Calculated properties

According to PET-OMat-S (machine-learned potential), Zn4Cd2S5Te (P3) (-4.5% (0001) biaxial strain, out-of-plane dimension fixed) has a strain energy of 44.78 meV per atom and an average of the two in-plane principal stresses (tension taken as positive) of -7.449 GPa.
At the HSE level, TaZr3Se8 (P2/m) shows a calculated bandgap of 0.00 eV.
According to SevenNet-0 (machine-learned potential), Mo3C2 (Cmcm) (on the lattice of Fe3C2) has a Hill shear modulus of 73.39 GPa, a polycrystalline Young's modulus (Hill) of 210.8 GPa, a νH of 0.436, a polycrystalline longitudinal elastic wave velocity vl of 7.292 km s⁻¹, a polycrystalline transverse sound velocity of 2.459 km s⁻¹ and a ΘD (elastic) of 407.5 K.
At the r²SCAN level, Al8N2AsP3Sb2 (C2) shows a volume per atom of 19.2 Å^3/atom.
According to MACE-MPA-0 (machine-learned potential), TiHf4N4 (I4/m) has a volume per atom of 12.6 Å^3/atom.
At the SevenNet-0+D3(BJ) (machine-learned potential) level, AlGaInScSe6 (R3) shows a Hill shear modulus of 9.48 GPa, a polycrystalline Young's modulus (Hill) of 26.36 GPa, an elastic stiffness coefficient c11 of 73.63 GPa, an elastic stiffness coefficient c12 of 45.74 GPa, an elastic stiffness coefficient c13 of 22.08 GPa and an elastic stiffness coefficient c33 of 49.36 GPa.
At the GGA-PBEsol level, beta-cristobalite silicon dioxide (I-42d) (+2.4% (100) biaxial strain, out-of-plane dimension fixed) shows a strain energy of 4.735 meV per atom and an average of the two in-plane principal stresses (tension taken as positive) of 2.318 GPa.
According to PBEsol+DMFT, TiIn2KCl6 (R3) has a largest long-lived d-shell local moment in the paramagnetic state of 1.001 Bohr magnetons and a max. instantaneous d moment of 1.395 Bohr magnetons.
At the r²SCAN level, GaV3C (Cmcm) shows a formation energy of -0.51 eV/atom.
At the PET-OMat-S (machine-learned potential) level, PdYAs2 (P4/nmm) (remark: without LO-TO splitting) shows a top zone-centre optical mode of 188 cm-1.
According to PET-OMat-S (machine-learned potential), AlCu2Pt2Ti3 (Pmm2) (remark: without LO-TO splitting) has a top zone-centre optical mode of 305 cm-1.
According to PET-MAD-S 1.6 (machine-learned potential), Sn2Mg2P3As (C2) (remark: without LO-TO splitting) has a top zone-centre optical mode of 347 cm-1.
According to BEEF-vdW, PbFeBe4 (F-43m) has a density of states within about 0.2 eV of the Fermi energy of 0.223 states/eV per atom, a Hill shear modulus of 29.70 GPa, a polycrystalline Young's modulus (Hill) of 82.23 GPa, an elastic stiffness coefficient c11 of 220.1 GPa, an elastic stiffness coefficient c12 of 67.57 GPa and an elastic stiffness coefficient c44 of 13.85 GPa.
At the HSE level, CoMn2Cr (Fm-3m) (remark: doubtful: it includes the strain energy of another functional's geometry) shows a formation energy of -0.18 eV/atom.
According to r²SCAN, hcp Al (P63/mmc) has a mass density of 2.795 g/cc, a nearest-neighbor distance averaged over all atoms of 2.825 angstrom, an a of 2.825 angstrom, a c-axis length of 4.639 angstrom and a shortest Al–X distance (X any atom) of 2.825 angstrom. Experimentally, Al (Fm-3m) has a density of 2.699 g/cm³ (298 K, hard drawn).
According to SevenNet-l3i5 (machine-learned potential), Al3Y6O2 (I4/mmm) has a Hill shear modulus of 20.14 GPa, a polycrystalline Young's modulus (Hill) of 55.42 GPa, an elastic stiffness coefficient c11 of 129.1 GPa, an elastic stiffness coefficient c12 of 76.94 GPa, an elastic stiffness coefficient c13 of 46.30 GPa and an elastic stiffness coefficient c33 of 93.04 GPa.